When the (10-10) facet of CoPt₂Ni₃ (P-3m1) (6.8 Å film) is calculated with LDA, the net magnetization is 0.8 Bohr magnetons per atom.
We ran PBEsol+SOC on the (100) facet of MnZrS₃ (P2₁/m) (13.9 Å film) and found that its net magnetization is 0.9 Bohr magnetons per atom.
When Ba2CaRuO6 (Fm-3m) is calculated with vdW-DF2 (remark: not the ground state), the net magnetization is 0.2 Bohr magnetons per atom.
When Co3Pd2Ni3 (R3m) is calculated with PBEsol, the net magnetization is 1.0 Bohr magnetons per atom.
We ran HSE06 on a (001) film of Pt5Ni4 (about 8 Å thick ({210} on the underlying cubic axes), with Au for the outermost Ni) and found that its net magnetization is 0.4 Bohr magnetons per atom.
We ran r2SCAN on NaMoF₆ (Fm-3m) and found that its net magnetization is 0.1 Bohr magnetons per atom.
We ran r²SCAN+rVV10 on the (11-20) facet of Co₃Zn (P-6m2) (7.5 Å film) and found that its net magnetization is 1.3 Bohr magnetons per atom.
We ran HSE06 on the (100) facet of RuCo₂CuAl₄ (I4/mmm) (9.8 Å film) and found that its net magnetization is 0.3 Bohr magnetons per atom.